Crystal; Space group; Case; Functional; Remark; Energy relative to the P2/m order with 46% unlike pairs [meV/atom]
HfSnK2Se4; Cmmm; P2/m order with 62% unlike pairs; BEEF-vdW; doubtful: it includes the strain energy of another functional's geometry; 244.1
SnY4PTe2; Imma; C2/m order with 46% unlike pairs; LDA; doubtful: it includes the strain energy of another functional's geometry; 0.322